DFT results

crystal, case, functional, remark, initial-state In 1s core-level binding energy shift relative to the In average in the defect-free film [eV], initial-state ΔBE(In 1s) vs. the same atom without the defect [eV]
non-crystalline In-Zn oxide of metal composition In:Zn = 5:1, "In atom (bonded to 6 O; to 5 O without the defect; 2.63 Å from the defect) at interstitial H (charge -1; as a hydroxyl; nearest metals In at 2.4 Å, In at 2.6 Å, In at 2.6 Å, In at 2.9 Å and In at 3.0 Å)", r2SCAN, "not checked against measurements; a learned potential made the glass; it may ionize in a larger cell; metals trap two of the electrons, and in HSE06 such forms are almost never as stable as charge +1; includes a lasting rearrangement of the glass; without the cell's charged background, about 0.2 eV higher per unit of positive charge; with the core hole its sign may differ", -0.26, -0.32